SiH3(NMe2) adsorbed on W(110), with half a layer of O in threefold hollows (2×1) (coverage 0.88 per nm², intact) was studied in r2SCAN+rVV10 (remark: partly dissociated, with a bond stretched by over 18%; at best metastable, as a reacted form is lower in r2SCAN+rVV10), where its shortest bond from adsorbate Si to surface W equals 2.52 Å, its shortest bond from adsorbate H to surface W equals 1.83 Å, its largest change in Si-H bond length on adsorption equals 0.306 Å, its largest change in Si-N bond length on adsorption equals 0.024 Å and its largest change in C-N bond length on adsorption equals 0.012 Å.